crystal & symmetry & case & functional & remark & result \\
\hline
Si & Fd-3m & Tl_Si at the 60° perfect dislocation, Burgers vector 1/2⟨110⟩, line along ⟨110⟩, glide plane (111), core structure: glide set, with a 5/7 ring and its core atoms paired along the line, one defect per 15.4 Å of line & HSE06 on r2SCAN geometries & not checked against measurements & most stable charge state (at the core, Fermi level at mid-gap) -1 e; most stable charge state (in the bulk, Fermi level at mid-gap) -1 e; transition level above the bulk valence band (0/-1, in the bulk) 0.20 eV \\
splitting of surface-bound N2O into surface-bound NO and N on the iridium (111) surface already carrying 1.9 ethylcyclopentadienyl ligands per square nanometer & - & surface cell area 1.61 nm² & r2SCAN+rVV10//rev-vdW-DF2 & not checked against measurements; the layer rearranges into a lower form than its reference & reaction energy (each species adsorbed separately) -1.07 eV \\